Computed values

We ran DFT-LDA on BaCd3O4 (space group #65) and found that its computed electronic band gap is 0.00 eV.
We ran r²SCAN on FeCo3Ni2 (space group #65) and found that its computed electronic band gap is 0.00 eV.
When Zr3Co4Ge2Si2 (space group #71) is calculated with HSE, the computed electronic band gap is 0.00 eV.
When PbSnO3 (space group #161) is calculated with GGA-PBEsol (remark: doubtful), the refractive index at 193 nm is 2.166.
We ran PET-OMat-S (machine-learned potential) on LaAg2Sn2 (space group #139) and found that its lowest zone-center optical phonon frequency (negative if imaginary) is 22.26 cm⁻¹.
We ran PET-MAD-S 1.6 (machine-learned potential) on ScRu2Sb2 (space group #139) and found that its lowest zone-center optical phonon frequency (negative if imaginary) is 51.66 cm⁻¹.
We ran WC on tetragonal TaRu (under biaxial strain of +1% in the (100) plane) and found that its computed electronic band gap is 0.00 eV.
When hcp Cu (space group P63/mmc) is calculated with EAM (force field), the isotropic shear modulus μ (Hill approximation) is 44.83 GPa, the modulus of elasticity (Hill average) is 120.9 GPa, the ΔE vs. FCC is 3.07 meV/atom, the Voigt-Reuss-Hill Poisson ratio ν_VRH is 0.349, the polycrystalline longitudinal elastic wave velocity vl is 4.640 km s⁻¹ and the transverse acoustic velocity vT in polycrystalline form is 2.237 km s⁻¹. In experiments on Cu (A1 (fcc), Fm-3m), the Poisson's ratio is 0.343. In experiments on Cu (Fm-3m), the Young's modulus is 123 GPa (approximate value), the longitudinal speed of sound is 5.01 km/s (approximate) and the transverse speed of sound is 2.27 km/s (approximate). In experiments on Cu (fcc, Fm-3m), the shear modulus is 48 GPa.